DFT results

When V3Si on a Si (110) substrate, with N segregation is calculated with r²SCAN with HSE06 band edges (remark: this method failed its lab check), the electron Schottky barrier is 0.34 eV and the hole Schottky barrier is 0.78 eV. We ran r²SCAN with HSE06 band edges on Hf2Si on a SiGe (001) substrate and found that its electron Schottky barrier is 0.53 eV and its hole Schottky barrier is 0.50 eV. We ran r²SCAN+rVV10 with HSE06 band edges on HfSi (110) [Pnma]/AgAuF4 (110) [I4/mcm] (remark: this method failed a lab check: a barrier's change between two metals on one substrate) and found that its electron Schottky barrier is 1.20 eV and its hole Schottky barrier is 1.10 eV. We ran r²SCAN+rVV10 with HSE06 band edges on a Tl (0001) coating on Sr-terminated SrSnO3 (010) (orthorhombic perovskite structure) and found that its electron Schottky barrier is 0.49 eV.